DFT results

Sb for Si in the film (site 7, with 4 Ti, 2 Ge and 2 Si as neighbours) at a contact of amorphous Ti0.33(Si,Ge)0.67 on Si0.5Ge0.5, sample 4 was studied in PET-MAD (a learned potential, unrelaxed), where its segregation energy relative to the bulk equals -0.0552 eV.

Within r²SCAN (VASP, relaxed, k points: 4), substitutional B on Si site 1 of plane 4, with 4 Si nearest neighbors, in sample 6 of an amorphous Ti0.50Si0.50 contact to Si is found to have a segregation energy relative to the bulk of -0.679 eV, a change in n-type Schottky barrier height of 0.696 eV and a volume change on adding the dopant of -10.7 Å³.

Ga substituting for Ge in the amorphous Ti0.50(Si,Ge)0.50 contact film on Si0.5Ge0.5 (site 10, 8 Ti neighbors, sample 17) was studied in HSE06 + spin-orbit coupling, where its segregation energy relative to the bulk equals -0.0192 eV and its change in n-type Schottky barrier height equals -0.0377 eV.

Within r²SCAN (our DFT code, on VASP's structure), substitutional As on Si site 8 (7 Ti and 2 Si neighbors) in the film of the amorphous Ti0.50Si0.50/Si contact (sample 15) is found to have a segregation energy relative to the bulk of -1.09 eV and a change in n-type Schottky barrier height of -0.0929 eV.

S for Ge in the film (site 1, with 1 Ti, 3 Ge and 1 Si as neighbours) at a contact of amorphous Ti0.33(Si,Ge)0.67 on Si0.5Ge0.5, sample 1 was studied in PET-MAD (a learned potential, unrelaxed), where its segregation energy relative to the bulk equals -1.11 eV.

Within PET-MAD (a learned potential, unrelaxed), As_Si at the a-Ti0.33(Si,Ge)0.67/Si0.5Ge0.5 contact (sample 3, plane 1, site 1, neighbours: 1 Ge, 3 Si) is found to have a segregation energy relative to the bulk of -0.409 eV.

a substitutional indium dopant at the amorphous-Ti0.50Si0.50-on-Si contact (wide sample 1, atomic layer 1, Si site 1, neighbouring atoms: 2 Ti and 3 Si) was studied in PET-MAD (a learned potential, unrelaxed), where its segregation energy relative to the bulk equals -0.059 eV.

Within r²SCAN (VASP, relaxed), Se for Si in the film (site 6, with 2 Ti, 2 Ge and 1 Si as neighbours) at a contact of amorphous Ti0.50(Si,Ge)0.50 on Si0.5Ge0.5, wide sample 6 is found to have a segregation energy relative to the bulk of -2.84 eV, a change in n-type Schottky barrier height of -0.019 eV and a volume change on adding the dopant of -1.79 Å³.

Within HSE06 + spin-orbit coupling, B_Si at the a-Ti0.50(Si,Ge)0.50/Si0.5Ge0.5 contact (sample 13, plane 2, site 1, neighbours: 1 Ge, 3 Si) is found to have a segregation energy relative to the bulk of -0.426 eV and a change in n-type Schottky barrier height of 0.164 eV.

Within PET-MAD (a learned potential, unrelaxed), Sb for Si in plane 2 (site 1, with 4 Si as neighbours) at a contact of amorphous Ti0.50Si0.50 on Si, sample 15 is found to have a segregation energy relative to the bulk of 0.216 eV.

Ga_i in the a-Ti0.50Si0.50 layer of a contact to Si (site 2, coordination 1 Ti + 5 Si, sample 4) was studied in r²SCAN (VASP, relaxed), where its segregation energy relative to the bulk equals -0.212 eV, its change in n-type Schottky barrier height equals -0.00409 eV and its volume change on adding the dopant equals 10.0 Å³.

Within r²SCAN (VASP, relaxed), P_Ge on the film side of the a-Ti0.62(Si,Ge)0.38/Si0.5Ge0.5 contact (sample 2, site 2, neighbors: 4 Ti + 1 Ge + 1 Si) is found to have a segregation energy relative to the bulk of -1.63 eV, a change in n-type Schottky barrier height of -0.0897 eV and a volume change on adding the dopant of -8.73 Å³.